First-principles data

SiMe3(NEt2) adsorbed on dried amorphous SiO2, with strained, exposed Si and 1.4 free OH per nm² (0.69 intact molecules per nm²) was studied in rev-vdW-DF2//r2SCAN+rVV10 (remark: the same calculation in r2SCAN+rVV10 missed its lab check; one small patch, and a learned potential made the glass; the surface is metastable, as it has a lower form), where its adsorption energy E_ads (negative = exothermic) equals -1.51 eV.
Within rev-vdW-DF2//r2SCAN+rVV10, HCOOH adsorbed on H-terminated Si(100)-(2×1) with one H per dimer atom (0.85 intact molecules per nm²) (remark: not checked against measurements; at best metastable, as a reacted form is lower in r2SCAN+rVV10) is found to have an adsorption energy E_ads (negative = exothermic) of -0.28 eV.